DFT results

Compound & Case & Method & Remark & Result \\
\hline
amorphous TiO2 surface with an OH density of 4.1 nm⁻² & reaction [C6H6N]* + Ru(tmm)(CO)3 → [C6H6N]Ru(tmm)(CO)2* + CO (Ru(tmm)(CO)3 = tricarbonyl(trimethylenemethane)ruthenium) at a full inhibitor layer of aniline (bound by aniline + OH* → C6H6N* + H2O; 2.7 per nm²), less one molecule per cell,, 1.46 nm² periodic slab model & r2SCAN+rVV10 & not checked against measurements; one patch of a glass that a learned potential made & ΔE, separated reactants → adsorbed products 0.37 eV; reaction energy between isolated reactants and isolated products 0.49 eV \\
surface reaction CH2OH_ads → HCHO_ads + H_ads on single-crystal Ru(10-15) & - & RPBE//rev-vdW-DF2 & not checked against measurements & reaction energy for separately adsorbed reactants and products -0.50 eV \\
the reaction WOF4* + Al* → WOF3* + AlF* on W(110) & - & rev-vdW-DF2 & this method puts whole depositions too far uphill & reaction energy for separately adsorbed reactants and products -1.55 eV \\
fluorinated α-Al2O3(0001), with 15.3 F per nm² & ligand transfer F* + Ga(CH3)3 → CH3* + GaF(CH3)2, which hands CH3 to a top Al atom (originally bonded to 3 O and 3 F), 1.37 nm² cell & HSE06-D3(BJ)//r2SCAN+rVV10 & not checked against measurements; other bonds change too & ΔE (separated reactants → separated products) 1.51 eV; energy of the adsorbed products relative to the separated reactants, before desorption 0.90 eV; desorption energy of the product molecule 0.62 eV \\
CH2NH2* ⟶ CHNH2* + H* at the Si-terminated (011) facet of IrSi (lattice constants b < a < c) & - & r2SCAN+rVV10//rev-vdW-DF2 & not checked against measurements & reaction energy for separately adsorbed reactants and products 0.16 eV \\
H-terminated Si(001)-(2×1) except at the reaction site & reaction GeH3* + H* → GeH2* + H2(g) (elimination from an adsorbed fragment; the group's H leaves with the other site's H, and its Ge atom bonds to that site) at the two atoms of one dimer (Si-GeH3 and Si-H), 2.36 nm² simulation cell & rev-vdW-DF2//r2SCAN+rVV10 & not checked against measurements & energy change of reaction, final state = separated products 1.19 eV; surface reaction energy excluding product desorption 1.13 eV; desorption energy E_des (gaseous product) 0.06 eV \\
amorphous Ta2O5 surface with an OH density of 4.7 nm⁻² & reaction BuPO3H2 → O2P(OH)Bu* + H* (by O-H scission; BuPO3H2 = butylphosphonic acid), 1.27 nm² periodic slab model & optB88-vdW//r2SCAN+rVV10 & not checked against measurements; one patch of a glass that a learned potential made; the slab has a lower form & ΔE, separated reactants → adsorbed products -1.95 eV \\
surface reaction CH3C(CH3)OH_ads → CH3C(CH3)O_ads + H_ads on single-crystal Ni(111) & - & r2SCAN+rVV10//rev-vdW-DF2 & not checked against measurements & reaction energy for separately adsorbed reactants and products -0.69 eV \\